Calculated properties

At the rSCAN level, rhombohedral In3Al2As4Bi in R3m (remark: doubtful: it includes the strain energy of another functional's geometry) shows a formation enthalpy of -0.32 eV per atom. At the rev-vdW-DF2 level, trigonal PbSi5C3Ge3 in P3m1 shows a formation enthalpy of 0.17 eV per atom.